formula	space group	case	theory	result
ScGaS3	P3m1	at 1.5 gigapascals	PBE+D3(BJ)	unit cell dimension a 3.663 Å; cell length c 8.728 Å; D_calc 3.453 g/cm3; mean nearest-neighbor separation 2.342 Å; longest S bond length in the first coordination shell 2.475 Å; ΔV/V0 -3.127 %
RuNiCu	Fmm2	-	DFT (PBE)	unit cell dimension a 2.728 Å; b-axis length 4.297 Å; cell length c 12.88 Å; D_calc 9.825 g/cm3; mean nearest-neighbor separation 2.488 Å; shortest Ru–X distance (X in the first shell) 2.521 Å